formula & space group & system & experiment & functional & remark & result \\
\hline
BaAl$_{2}$Si$_{2}$(101) slab & I4/mmm, no. 139 & 4.0 Å film & - & DFT-LDA & doubtful: it includes the strain energy of another functional's geometry & surface energy 1.12 J m⁻² \\
Hf$_{3}$ZrTa$_{2}$W$_{2}$Si$_{4}$ & Pm, no. 6 & - & - & r²SCAN & - & crystal density 11.93 g/cm^3; average nearest-neighbor distance ⟨d$_{NN}$⟩ 2.612 Å; a-axis lattice constant 6.940 Å; b 3.544 Å; lattice parameter c 8.311 Å; β angle of the conventional unit cell 90.03 ° \\
RbLiCl2 & Cmcm & Se substituting for Cl (4-fold site), 1 in 24 & - & r²SCAN & - & net spin magnetisation per cell 1 Bohr magnetons; max. atomic spin moment m$_{s}$ 0.607 Bohr magnetons \\
Ge2PtSe2Te2 & C2/m & sheet, 1 layer & - & HSE06+D3 & - & calculated bandgap 1.37 eV \\
Cs2TeO2F4 & C2/m & (010) surface, 9.4 Å film & - & HSE & - & average nearest-neighbor distance ⟨d$_{NN}$⟩ 2.133 Å; slab thickness d between the centres of the outermost atoms 8.954 Å; minimum nearest-neighbour distance 1.798 Å \\
Mn$_{2}$Pd$_{4}$SnSb & R-3m, no. 166 & - & - & PBEsol+DMFT & - & highest long-lived on-site d-electron moment in the paramagnetic (PM) phase 3.964 Bohr magnetons; max. d-shell μ$_{inst}$ 4.040 Bohr magnetons \\
Sr2Pt2GaAl & C2/c & - & - & r²SCAN & - & near-Fermi-level density of states (DOS, window half-width ≈ 0.4 eV) 0.543 states/eV per atom \\
Ca2CdAsBi & Cmc21 & (100) surface, 6.7 Å film & - & HSE & - & valence band maximum below the vacuum level 4.18 eV \\
In$_{2}$SnGeTe$_{4}$ & P2/m, no. 10 & substitutional Bi on the Te site (next to 2 Ge, 3 In and 1 Sn), 12.5% Bi & - & DFT-LDA & - & near-Fermi-level density of states (DOS, window half-width ≈ 0.4 eV) 0.423 states/eV per atom \\
Hf3ZrTiSe10 & - & sheet & - & r²SCAN & - & calculated max. energy gap near E$_{F}$ 0.485 eV; calculated highest occupied to lowest unoccupied eigenvalue gap 0.485 eV \\
RuSn2 & I4/mcm & (100) surface, 6.4 Å film & - & r2SCAN+SOC & - & vacuum work function 4.06 eV \\
Ga$_{3}$Al$_{2}$SbN$_{3}$As$_{3}$(10-10) slab & P31m, no. 157 & 15.4 Å film & - & DFT-LDA & - & electron affinity 4.41 eV \\
Pt2Cu & P63/mmc & - & - & HSE & - & near-Fermi-level density of states (DOS, window half-width ≈ 0.2 eV) 0.616 states/eV per atom \\
ordered Sn$_{0.3125}$Ge$_{0.6875}$ & P1, no. 1 & neutral missing Ge atom (site 11 of 11), 48-atom cell & - & DFT-LDA & doubtful & near-Fermi-level density of states (DOS, window half-width ≈ 0.4 eV) 0.186 states/eV per atom \\
CrZn$_{6}$ & I4/mmm, no. 139 & substitutional In on the Zn site (site 1 of 2), 1 in 24 & - & SCAN+rVV10 & - & near-Fermi-level density of states (DOS, window half-width ≈ 0.4 eV) 0.316 states/eV per atom; DOS spin polarization near E$_{F}$ -2.12 %; net spin magnetisation per cell 0.427 Bohr magnetons; max. atomic spin moment m$_{s}$ 2.778 Bohr magnetons \\
Mg4Pt2InAl & P-6m2 & Sn substituting for In, 1 in 4 & - & r²SCAN & doubtful & near-Fermi-level density of states (DOS, window half-width ≈ 0.4 eV) 0.248 states/eV per atom \\
Zr$_{4}$NbPd$_{3}$ & P4/mmm, no. 123 & - & - & r²SCAN & - & enthalpy of formation -0.44 eV atom⁻¹ \\
PrCu2Ge2 & #139 & - & ordered moment 2.53 μB (for Pr) & GGA-PBEsol & - & near-Fermi-level density of states (DOS, window half-width ≈ 0.2 eV) 1.947 states/eV per atom; DOS spin polarization near E$_{F}$ 85.68 %; max. atomic spin moment m$_{s}$ 1.913 Bohr magnetons \\
SnGe11 & Pm & - & - & HSE12s & - & near-Fermi-level density of states (DOS, window half-width ≈ 0.4 eV) 0.016 states/eV per atom \\
MoCo$_{8}$(100) slab & I4/mmm, no. 139 & 14.9 Å film & - & MACE-MPA-0 (machine-learned potential) & - & surface energy 2.67 J m⁻² \\
YB4 & P4/mbm & Ca substituting for Y, 1 in 8 & - & optB88-vdW & doubtful: it includes the strain energy of another functional's geometry & substitution energy E$_{sub}$ 0.89 eV \\
Ti$_{6}$Al$_{2}$C & Fm-3m, no. 225 & - & - & BEEF-vdW & - & magnetic moment per atom 0.22 Bohr magnetons per atom \\
ordered CdS$_{0.75}$Te$_{0.25}$(11-20) slab & R3m, no. 160 & 4.2 Å film & - & GGA-PBEsol & - & surface energy 0.28 J m⁻² \\
Pd$_{2}$In$_{3}$ & P-3m1, no. 164 & - & - & MACE-MPA-0 (machine-learned potential) & - & atomic volume 20.6 Å³ per atom \\
L12 Ni$_{3}$Al & - & - & bulk modulus 170 GPa & GGA-PBEsol & - & bulk modulus B$_{0}$ 204 GPa \\
Sr$_{3}$YZn$_{4}$(110) slab & P4/mmm, no. 123 & 13.2 Å film & - & HISS & - & near-Fermi-level density of states (DOS, window half-width ≈ 0.2 eV) 0.692 states/eV per atom \\
Sc4PtIn3 & P4/mmm & (110) surface, 6.8 Å film & - & r²SCAN & - & average nearest-neighbor distance ⟨d$_{NN}$⟩ 2.969 Å; slab thickness d between the centres of the outermost atoms 4.741 Å; minimum nearest-neighbour distance 2.635 Å \\
Ba2CuAuO4 & P4/mmm & neutral Cu interstitial, 32-atom cell & - & BLYP & - & near-Fermi-level density of states (DOS, window half-width ≈ 0.4 eV) 0.430 states/eV per atom; max. atomic spin moment m$_{s}$ 0.000 Bohr magnetons \\
TaTi$_{3}$C$_{4}$ & Pm-3m, no. 221 & - & - & r²SCAN & - & near-Fermi-level density of states (DOS, window half-width ≈ 0.4 eV) 0.238 states/eV per atom \\
MgAl$_{2}$Se$_{4}$ & I-42m, no. 121 & substitutional As on the Se site, 1 in 20 & - & PET-OMat-S (machine-learned potential) & - & substitution energy E$_{sub}$ 1.93 eV \\
CaAgF4 & I41/a & - & - & SevenNet-0+D3(BJ) (machine-learned potential) & without LO-TO splitting & top zone-centre optical mode 446 1/cm \\
ZnHg4Se2Te3 & Cm & - & - & Stillinger-Weber (force field) & - & atomic volume 30.1 Å³ per atom \\